{"formula": "reconstructed clean m-HfO2(001) surface, subsequently with S substituted for O at 8.5 nm⁻²", "case": "recoil ejection of HfS from the surface, single trajectory, E_recoil = 15.58 eV, HfS with its bridging ligands kicked collectively along the outward normal, 2 Hf–O + 3 Hf–S + 1 S–Hf bonds to the surface, Hf depth 1.38 Å below the top atom, cell area 1.06 nm², 0 K, leaving fragment = kicked atoms + ligands still attached − any lost", "xc": "r2SCAN molecular dynamics", "normal-component kinetic energy of the leaving fragment at 127.84 fs [eV]": 4.14, "normal-component kinetic energy of the leaving fragment at 154.84 fs [eV]": 2.64, "normal-component kinetic energy of the leaving fragment at 196.84 fs [eV]": 1.35, "normal-component kinetic energy of the leaving fragment at 238.84 fs [eV]": 1.19, "normal-component kinetic energy of the leaving fragment at 289.84 fs [eV]": 1.37}